Computed values

| Compound | Space group | Case | Theory | Remark | Result |
|---|---|---|---|---|---|
| In2RhLi | Fm-3m | r2SCAN lattice parameters and atomic positions | HSE06 hybrid DFT | - | v_F (Fermi-surface average) 11.4 ×10⁵ m/s |
| A-lanthanum oxide | - | vacancy on the O sublattice (VO), charge +1, spin 1/2, on the O site with 6 La at a mean 2.73 Å, about D3d symmetry, nucleus: La with 6 O at 2.30 to 2.72 Å, with the most spin, mean of 6 alike | HSE06 hybrid DFT | the isotropic part lacks core polarization | smallest-magnitude principal value of the ¹³⁹La hyperfine tensor 102 MHz; intermediate-magnitude principal value of the ¹³⁹La hyperfine tensor 103 MHz; principal ¹³⁹La hyperfine coupling of largest magnitude 167 MHz |
| β-Si3N4(0001) covered with NH2 (6.0 nm⁻²) and NH (6.0 nm⁻²) | - | gain peak (mostly the N-H stretch of hydrogen-bonded NH2 bonded to two Si) in the infrared difference spectrum (after less before, reacting groups only, field normal to the surface, 20 cm-1 line width) of the step N-H* + MoF6 → N-MoF5* + HF, cell covering 1.5 square nanometres | r²SCAN+rVV10 | such values missed their lab check in r2SCAN+rVV10; the product may have lower forms | harm. freq. 3005 cm-1 |
| W(110) (clean surface) | - | ordered monolayer of the phosphonic acid C6H7O3P (R-PO(OH)2 → RPO3H* + ½ H2, R = phenyl), packing density 4.72 molecules/nm², 2 per supercell | r²SCAN+rVV10 on rev-vdW-DF2 geometries | not checked against measurements | ΔE_rxn per molecule (vs uncoated surface + gas, negative if favourable) -3.46 eV; surface work function prior to functionalisation 5.02 eV |
| chlorine-passivated Si(100)-2×1 surface with one chlorine atom on each dimer atom | - | etch step (*Si)2(*SiCl)SiCl + HCl(g) → (*Si)2SiCl2 + *SiHCl (HCl breaking the Si-Si dimer bond; doped with P; P in place of a subsurface Si, two bonds from the site), computational cell spanning 1.18 nm² in the surface plane | r²SCAN+rVV10 | a state is metallic, and so sensitive to the k-mesh | barrier ZPE correction (referenced to the adsorbed initial state) -0.05 eV; zero-point energy difference, transition state minus isolated reactants -0.04 eV; ZPE correction to the reactant adsorption energy 0.01 eV |
| alpha-quartz silica | - | substitutional P impurity at the O site (PO), spin magnetic moments of 2 and 1 μB in charge states +1 and 0, respectively | DD-r²SCAN | the spin is unsure; such values missed their lab check | photon energy of vertical emission on electron capture at charge +1, if radiative 5.24 eV; E_abs for electron photoemission to the conduction band from q = 0 (vertical) 7.90 eV; vertical PL energy, valence band hole captured by the defect at q = 0 2.68 eV; E_abs for hole photoemission to the valence band from q = +1 (vertical) 5.34 eV |
| CNC(CH3)NC on Ni(111) | - | - | RPBE//rev-vdW-DF2 | the same calculation in rev-vdW-DF2 missed its lab check | formation energy w.r.t. CH4(g) + NH3(g) + H2(g) 6.60 eV |
| dissociative electron ionisation of an isolated TaClBr2 molecule giving neutral TaBr2, Cl⁺ and 2 outgoing electrons | - | - | CCSD(T)//ωB97X-D3(BJ) | not checked against measurements; a ground state's spin is unsure | thermochemical threshold E_th(0 K) 17.57 eV |